an isolated pair of neutral Rb and Ru atoms, lowest electronic state found, positive if the Ru end is positive; scalar-relativistic r2SCAN; electric dipole moment at an internuclear distance of 0.3 Å: -2.46 D; electric dipole moment at an internuclear distance of 0.35 Å: 4.23 D; electric dipole moment at an internuclear distance of 0.4 Å: 1.84 D; electric dipole moment at an internuclear distance of 0.45 Å: 1.46 D; electric dipole moment at an internuclear distance of 0.5 Å: 1.11 D; electric dipole moment at an internuclear distance of 0.6 Å: 0.66 D
a-InGaZnO4 (cooling rate 3 K/ps), O atom (bonded to 1 In, 1 Ga and 2 Zn at 1.94 to 2.20 Å), quenched sample no. 2, free of defects; r2SCAN with semicore states (remark: such values missed their lab check; a learned potential made the glass); NQCC C_Q for ¹⁷O: -1.71 MHz